First-principles data

- Ge3N4 in Pnma: r2SCAN crystallographic density Dx 5.51 g cm⁻³, cohesive energy Ec 4.46 eV per atom; vs experiment: Ge3N4 (rhombohedral, R-3): density = 5.25 g/cm³ (pycnometry)
- Co2Hf2NbN5 (cobalt hafnium niobium nitride) in #12: r2SCAN calculated direct band gap 0.91 eV
- SrCuZnF7 (strontium copper zinc fluoride) in #14: r2SCAN cell volume per atom 13 A^3/atom
- Li4OCl2 in I4/mmm: r2SCAN crystallographic density Dx 2.06 g cm⁻³, energy above the lowest-energy combination of other phases 14 meV per atom, cohesive energy Ec 3.70 eV per atom
- CdMnO3 (cadmium manganese oxide) in #167: r2SCAN+U maximum on-site magnetic moment 2.60 μ_B, magnetization 0.00 T, E(lowest non-FM order) − E(FM) -5 meV per magnetic atom
- Fe5In3O12 (iron indium oxide) in #194: r2SCAN+U formation energy per atom -1.8 eV per atom
- MoN2 (molybdenum nitride) in #187: r2SCAN formation energy per atom -0.4 eV per atom
- CuIn4O3(OH)9 in #1: r2SCAN+rVV10 bulk modulus B0 110 GPa
- Sc3MnC4 in Immm: r2SCAN formation energy per atom -0.6 eV per atom
- Mg5ZnTi4V2N12 in #12: r2SCAN maximum on-site magnetic moment 0.69 μ_B, magnetization 0.00 T, E(lowest non-FM order) − E(FM) -8 meV per magnetic atom
- Cr2ZnGe (chromium zinc germanide) in #123: r2SCAN calculated energy band gap 0.0 eV
- V2SiSe5 in #2: r2SCAN+rVV10 formation energy per atom -0.8 eV per atom
- SiTe3 in P21/c: r2SCAN+rVV10 formation energy per atom 0.0 eV per atom
- Pd9Pb in Cmmm, (001) surface: r2SCAN surface energy γ 1.5 J/m²
- Sc6O5 (scandium oxide) in #12: r2SCAN formation energy per atom -2.9 eV per atom
- Ti-V-Cr-Bi compound Ti5VCrBi in #25: PBEsol net magnetization 0.2 μB per atom
- β-B2O3 in Cmc21, compare: structure: RPBE against the same structure relaxed again relative energy ΔE_RPBE with respect to the trial's reported lower-energy structure 85 meV per atom
- TiSnWO7 (titanium tin tungsten oxide) in #2: r2SCAN net magnetization 0.0 μB per atom
- Au7Sn2C (gold tin carbide) in #64: r2SCAN crystallographic density Dx 13.98 g cm⁻³, energy above the lowest-energy combination of other phases 88 meV per atom, cohesive energy Ec 3.77 eV per atom, density of states at the Fermi level 0.27 per eV per atom
- Ca3LaHfTa3O14 in #166: r2SCAN crystallographic density Dx 6.85 g cm⁻³, energy above the lowest-energy combination of other phases -5 meV per atom, cohesive energy Ec 7.11 eV per atom
- 4H-Ge(20-23) in #194: r2SCAN surface energy γ 1.1 J/m²; vs experiment: Ge (Fd-3m): surface energy = 1.06 J/m² ({111} implied)
- Ni3Si2 (nickel silicide) in #63: r2SCAN crystallographic density Dx 6.94 g cm⁻³, energy above the lowest-energy combination of other phases 3 meV per atom, cohesive energy Ec 5.16 eV per atom, density of states at the Fermi level 0.29 per eV per atom; vs experiment: Ni3Si2 (orthorhombic, Cmc21): density = 6.75 g/cm³
- Y3Si (yttrium silicide) in #62: r2SCAN (remark: the magnetic order is undecided) net magnetization 0.3 μB per atom
- Be4N2Se in #227: r2SCAN bulk modulus B0 165 GPa
- Li2B2Se5 in #15: HSE06 calculated direct band gap 2.71 eV, calculated band-gap energy (incl. SOC) 2.48 eV
- Y2PtSe4 (yttrium platinum selenide) in #123: r2SCAN+rVV10 formation energy per atom -1.5 eV per atom
- Ni-Au compound Ni2Au in #147: r2SCAN energy above the lowest-energy combination of other phases 24 meV per atom
- Li2V3O5 (lithium vanadium oxide) in #76: r2SCAN+U formation energy per atom -2.4 eV per atom
- MoCrRu4ZnAl in #123, double counting: fixed, bands: pbesol, kelvin: 600: PBEsol+DMFT at 600 K with a fixed double counting percentage of magnetic-ion-derived states at the poorer edge of the DMFT gap Eg, reported as 0 if Eg is zero or set by a wide band 0.00 %
- Nd-Zr-Ta compound NdZr3Ta2 in #164: r2SCAN cell volume per atom 23 A^3/atom
- TiB4 in P63/mmc: r2SCAN bulk modulus B0 225 GPa
- Fe4CoB3 (iron cobalt boride) in #140: PBEsol shear modulus 122 GPa, E-modulus 317 GPa